DFT results

compound, symmetry, functional, elastic Debye temperature [K]
orthorhombic Cu2O3 (dicopper trioxide), #43, MACE-MPA-0+D3(BJ) (machine-learned potential), 425.4